Calculated properties

N in place of one Ru atom 4.4 Å below the Ru(10-11) surface, N relaxes off the site by BEEF-vdW on rescaled rev-vdW-DF2 geometries (remark: the same calculation in rev-vdW-DF2 missed its lab check on pure metals) → substitution energy (N taken from gaseous NH3 minus 3/2 H2, Ru returned to solid Ru) 4.17 eV
an isolated pair of neutral Na and Ti atoms, lowest electronic state found, relative to the separate atoms by scalar-relativistic LDA (remark: not checked against measurements) → interaction energy (0.125 Å apart) 11884.4 eV, interaction energy (0.15 Å apart) 8641.4 eV, interaction energy (0.2 Å apart) 4951.0 eV, interaction energy (0.25 Å apart) 3091.7 eV, interaction energy (0.3 Å apart) 2079.7 eV, interaction energy (0.35 Å apart) 1480.7 eV